## Ga-Zn-O in the amorphous phase (Ga:Zn at. ratio 1:5), O atom (of a hydroxyl; neighbours Zn at 2.01 Å (which has 4 O), Zn at 2.05 Å (4 O), Zn at 2.16 Å (4 O); H at 1.002 Å; 1.0 Å from the defect) at interstitial H (charge +1; as a hydroxyl; nearest metals Zn at 2.3 Å, Zn at 2.3 Å, Zn at 2.4 Å, Zn at 2.6 Å and Zn at 2.9 Å)
r2SCAN ΔSCF results
remark: a learned potential made the glass; without the cell's charged background, about 0.2 eV higher per unit of positive charge
O 1s core-level binding energy shift relative to the O average in the defect-free film: 1.39 eV

## HfO2/SiO2 on a (001)-oriented silicon substrate, O atom (bonded to 2 Si at 1.60 to 1.75 Å with an angle of 160°; 3.3 Å from the defect's centre; 0.1 Å into the Si from the Si/SiO2 interface at the channel's upper face) at interstitial H (charge -1; 0.9 Å into the Si from the Si/SiO2 interface at the channel's upper face) in a stack
HSE06 ΔSCF results
remark: atoms' shifts narrowly missed their lab check; one small model of the interface; includes this model's interface dipole
ΔEB(O 1s) relative to the average inside the defect-free amorphous SiO2 on the upper channel surface: -2.44 eV

## amorphous Al2O3/amorphous InGaZnO4 heterostructure, O atom (bonded to 2 Al at 1.76 to 1.82 Å and 1 Ga at 1.96 Å; 0.9 Å into the amorphous Al2O3 from the interface) in a stack
HSE06 ΔSCF results
remark: atoms' shifts narrowly missed their lab check; one small model of the interface
O 1s core-level shift with respect to the mean binding energy in the a-Al2O3 interior: -0.55 eV

## amorphous Ga-Zn oxide (Ga:Zn = 2:1), O atom (neighbours Ga at 1.83 Å (which has 4 O), Ga at 1.87 Å (4 O), Zn at 2.00 Å (4 O)), defect-free, quenched sample 5
r2SCAN ΔSCF results
remark: not checked against measurements; a learned potential made the glass
O 1s core-level binding energy shift relative to the O average in the defect-free film: 0.16 eV

## amorphous Ga-Zn oxide (Ga:Zn = 1:1), O atom (of a hydroxyl; neighbours Ga at 1.83 Å (which has 4 O), Ga at 2.04 Å (5 O); H at 0.968 Å; 0.97 Å from the defect) at an O vacancy holding two H (charge +2; as one H on metal and a hydroxyl; the missing O was bonded to 2 Ga and 1 Zn; nearest metals Ga at 1.7 Å, Ga at 1.9 Å, Zn at 2.3 Å, Zn at 2.7 Å and Ga at 3.4 Å)
r2SCAN ΔSCF results
remark: a learned potential made the glass; without the cell's charged background, about 0.2 eV higher per unit of positive charge
O 1s core-level binding energy shift relative to the O average in the defect-free film: 1.94 eV

## hydroxylated alpha-phase Al2O3 (0001) with 15.3 × 10¹⁴ bridging OH groups per cm², O atom (in C10H14IrO4; bonded to C; accepting 2 H bonds from O) of the adsorbed product of the step O-H* + Ir(acac)3 → O-Ir(acac)2* + Hacac, coverage 0.73 per nm²
r2SCAN ΔSCF on r2SCAN+rVV10 geometries results
remark: its lab check passed, but had no case like this; the product may have lower forms
O 1s CLS relative to the substrate component: 0.19 eV
initial-state term of ΔEB(O 1s) relative to the substrate line: 0.39 eV

## baddeleyite-type HfO2, pair made of Al at the Hf position and Cu in an interstitial position, charge +2, atom: O with 1 Cu at 1.81 Å, 1 Al at 2.19 Å and 2 Hf at 2.26 to 2.28 Å, 1.8 Å from the defect
HSE06 ΔSCF on r2SCAN geometries results
remark: such values missed their lab check
O 1s XPS chemical shift vs. the equivalent site in the defect-free crystal: 1.16 eV
O 1s binding energy minus its site-averaged value in the defect-free lattice: 0.90 eV

## bare Pt(111), O atom (bonded to O, and to Pt of the surface) of intact adsorbed O2, coverage 0.94 per nm²
PBEsol ΔSCF on r2SCAN+rVV10 geometries results
remark: not checked against measurements
EB(O 1s) + Φ(adsorbate-free surface) − EB(O 1s of O bonded to 2 H in gas-phase H2O): -3.24 eV

## amorphous Al2O3 on amorphous InGaZn4O7, O atom (bonded to 3 Al at 1.72 to 1.88 Å and 1 Zn at 2.08 Å; 2.4 Å from the defect's centre; 2.0 Å into the amorphous Al2O3 from the interface) at an O vacancy (charge +2; 0.1 Å into the amorphous Al2O3 from the interface) in a stack
PBEsol ΔSCF on HSE06 geometries results
remark: atoms' shifts narrowly missed their lab check; one small model of the interface; includes a wider rearrangement of the stack
O 1s core-electron binding energy shift (ΔCEBE), zeroed at the interior average of the amorphous Al2O3 film without the defect: 0.77 eV
initial-state component of the O 1s binding-energy shift, referenced to the average peak position inside the pristine a-Al2O3: 0.83 eV
O 1s final-state shift, referenced to the mean peak position in the interior of the pristine amorphous Al2O3: -0.06 eV

## amorphous HfO2/amorphous InGaZnO4 heterostructure, O atom (bonded to 3 Hf at 2.04 to 2.13 Å; 2.7 Å from the defect's centre; 1.7 Å into the amorphous HfO2 from the interface) at an O vacancy with added H (charge +3; 2.7 Å into the amorphous HfO2 from the interface) in a stack
PBEsol ΔSCF on HSE06 geometries results
remark: atoms' shifts narrowly missed their lab check; one small model of the interface; includes a wider rearrangement of the stack; atoms move off their sites; the passivant doesn't stay bonded at the defect
EB(O 1s, with defect) − EB(O 1s, same atom without defect): 0.54 eV
O 1s core-level shift in the initial-state approximation, with respect to the same atom in the absence of the defect: 0.46 eV
final-state component of the O 1s CLS vs. the same atom in the defect-free cell: 0.08 eV

## β-Si3N4(0001) with 6.0 NH2 and 6.0 NH per nm², O atom (in a molecule with no bond to the surface; bonded to H and C; accepting an H bond from N, donating an H bond to N) of intact adsorbed BuOH, coverage 0.67 per nm²
r2SCAN ΔSCF on r2SCAN+rVV10 geometries results
remark: not checked against measurements
core-level O 1s binding-energy shift (relative to O bonded to H and C in gaseous BuOH): -2.52 eV
initial-state part of the O 1s shift (relative to O bonded to H and C in gaseous BuOH): -0.96 eV
final-state (screening) part of the O 1s shift (relative to O bonded to H and C in gaseous BuOH): -1.56 eV

## (OH + H)/Ge(100)-(2×1) (one pair per dimer, all OH on one side of the row), O atom (bonded to 2 Ge of the surface) of reacted O3 (split into O (on Ge) and O2 (on Ge)), coverage 0.78 per nm²
r2SCAN ΔSCF on r2SCAN+rVV10 geometries results
remark: not checked against measurements; other products may be lower
O 1s BE shift (reference: O attached to O in O3 vapor): -6.72 eV
initial-state (IS) contribution to the O 1s core-electron binding energy (CEBE) shift from O bound to another O atom in gaseous O3: -3.16 eV
final-state relaxation contribution to the O 1s chemical shift referenced to O bonded to O in the free O3 molecule: -3.56 eV

## amorphous In-Ga-Zn oxide (In:Ga:Zn = 1:3:6), O atom (neighbours Ga at 1.85 Å (which has 4 O), Zn at 1.97 Å (3 O), Zn at 2.04 Å (5 O), Zn at 2.21 Å (4 O); 2.92 Å from the defect) at an O vacancy (charge 0; the missing O was bonded to 1 Ga and 3 Zn; nearest metals Ga at 1.6 Å, Zn at 1.6 Å, Zn at 2.1 Å, Zn at 2.4 Å and Ga at 3.4 Å)
HSE06 ΔSCF on r2SCAN geometries results
remark: not checked against measurements; a learned potential made the glass
O 1s core-level binding energy shift relative to the O average in the defect-free film: 0.04 eV

## hexagonal La2O3 [P-3m1], N on O's site next to Y on La's site, charge -1, on the O site with 6 La at 2.73 Å, atom: O with 1 Y at 2.35 Å and 3 La at 2.35 Å, 2.3 Å from the defect
HSE06 ΔSCF on r2SCAN geometries results
remark: such values missed their lab check
O 1s XPS chemical shift vs. the equivalent site in the defect-free crystal: -0.12 eV
O 1s binding energy minus its site-averaged value in the defect-free lattice: 0.01 eV

## ZrO2/SiO2 on a (001)-oriented silicon substrate, O atom (bonded to 2 Si at 1.64 Å with an angle of 149°; 1.6 Å from the defect's centre; at the Si/SiO2 interface at the channel's lower face) at a Si dangling bond (backed by two Si and one O) (charge 0; spin moment 1 μB; 0.5 Å into the Si from the Si/SiO2 interface at the channel's lower face) in a stack
r2SCAN ΔSCF on HSE06 geometries results
remark: atoms' shifts narrowly missed their lab check; one small model of the interface; the mean of any spin-split line
ΔEB(O 1s) relative to the average inside the defect-free amorphous SiO2 on the upper channel surface: -1.24 eV

## pristine Ru(0001), O atom (bonded to H and C, and to Ru of the surface; donating an H bond to O) of intact adsorbed 2,2,6,6-tetramethyl-3,5-heptanedione (enol), coverage 0.63 per nm²
PBEsol ΔSCF on r2SCAN+rVV10 geometries results
remark: not checked against measurements
core-level O 1s binding-energy shift (relative to O bonded to H and C in gaseous Hthd, after adding the adsorbate-free surface's work function): -1.09 eV

## amorphous HfO2 on monolayer WS2, O atom (bonded to 3 Hf at 2.01 to 2.28 Å; 2.4 Å from the defect's centre; 3.7 Å into the amorphous HfO2 from the interface) at an O vacancy (charge +2; 2.1 Å into the amorphous HfO2 from the interface) in a stack
PBEsol ΔSCF on HSE06+D3(BJ) geometries results
remark: atoms' shifts narrowly missed their lab check; one small model of the interface; includes a wider rearrangement of the stack
EB(O 1s, with defect) − EB(O 1s, same atom without defect): 0.69 eV
O 1s core-level shift in the initial-state approximation, with respect to the same atom in the absence of the defect: 0.74 eV
final-state component of the O 1s CLS vs. the same atom in the defect-free cell: -0.05 eV

## pristine Al(111), O atom (in C5H7CuO2; bonded to C, and to Al of the surface) of the adsorbed product of the step Cu(acac)2 → Cu(acac)* + acac*, coverage 0.91 per nm²
RPBE ΔSCF on r2SCAN+rVV10 geometries results
remark: not checked against measurements; the product may have lower forms
EB(O 1s) + Φ(adsorbate-free surface) − EB(O 1s of O bonded to 2 H in gas-phase H2O): -4.05 eV

## amorphous In-Ga-Zn oxide (In:Ga:Zn = 1:1:2), O atom (neighbours Ga at 1.86 Å (which has 4 O), Zn at 1.92 Å (4 O), In at 2.16 Å (6 O); 2.36 Å from the defect) at interstitial H (charge -1; as H on metal; nearest metals Zn at 1.6 Å, Ga at 1.8 Å, Zn at 2.9 Å, Ga at 3.0 Å and Ga at 3.3 Å)
HSE06 ΔSCF on r2SCAN geometries results
remark: not checked against measurements; a learned potential made the glass; usually not the lowest form at this charge; includes a lasting rearrangement of the glass; without the cell's charged background, about 0.2 eV higher per unit of positive charge
O 1s core-level binding energy shift relative to the O average in the defect-free film: -1.08 eV

## rhombohedral perovskite AlLaO3, aluminum–oxygen divacancy, charge -3, atom: O with 1 Al at 1.81 Å and 4 La at 2.40 to 2.70 Å, 2.0 Å from the defect
PBEsol ΔSCF on r2SCAN geometries results
remark: such values missed their lab check
ΔBE(O 1s) vs. defect-free bulk: -1.15 eV

## bare diamond(100), with symmetric dimers (2×1), O atom (in OH; bonded to H, and to C of the surface) of reacted H2O (split into OH (on C) and H (on C)), coverage 0.99 per nm²
HSE06 ΔSCF on r2SCAN+rVV10 geometries results
remark: not checked against measurements; other products may be lower
ΔBE(O 1s) vs. gas-phase H2O (reference O bonded to 2 H): -1.79 eV

## HfZrO4 [Pc], Mg on Hf's site next to Sr on Hf's site, polar orthorhombic phase, Hf and Zr in alternate (001) planes, charge 0, atom: O with 1 O at 1.51 Å, 1 Mg at 1.99 Å, 1 Zr at 2.23 Å and 1 Sr at 2.90 Å, 2.0 Å from the defect
r2SCAN ΔSCF results
remark: such values missed their lab check
O 1s XPS chemical shift vs. the equivalent site in the defect-free crystal: 2.30 eV
O 1s binding energy minus its site-averaged value in the defect-free lattice: 2.08 eV
O 1s BE shift due to initial-state effects, relative to the same lattice site in the pristine bulk: 2.12 eV
core-hole screening component of the oxygen 1s XPS chemical shift vs. the same crystallographic site in the defect-free crystal: 0.18 eV

## In-Zn-O in the amorphous phase (In:Zn at. ratio 1:2), O atom (neighbours Zn at 1.89 Å (which has 3 O), Zn at 2.07 Å (4 O), In at 2.29 Å (6 O), In at 2.32 Å (5 O); 2.3 Å from the defect) at an O vacancy (charge 0; the missing O was bonded to 5 Zn; nearest metals Zn at 1.7 Å, Zn at 1.8 Å, Zn at 2.0 Å, Zn at 2.1 Å and Zn at 2.5 Å)
HSE06 ΔSCF on r2SCAN geometries results
remark: not checked against measurements; a learned potential made the glass; it may ionize in a larger cell
O 1s core-level binding energy shift relative to the O average in the defect-free film: 0.01 eV

## amorphous In-Ga oxide (In:Ga = 1:1), O atom (of those within 4 Å) whose 1s level changes most at an O vacancy (charge +2)
HSE06 ΔSCF on r2SCAN geometries results
remark: not checked against measurements; a learned potential made the glass; without the cell's charged background, about 0.2 eV higher per unit of positive charge; some sites aren't minima in HSE06; some sites include a lasting rearrangement of the glass
mean core-level binding-energy shift ΔEB of O 1s (9 sites bonded to 3 In and 1 Ga, zero at the O average of the defect-free film): 0.41 eV
mean shift in O 1s core-electron binding energy (ΔCEBE) across the 3 sites whose first coordination shell is 4 In, measured from the O average in the defect-free film: 0.20 eV
mean core-level binding-energy shift ΔEB of O 1s (9 sites bonded to 1 In and 2 Ga, zero at the O average of the defect-free film): 0.32 eV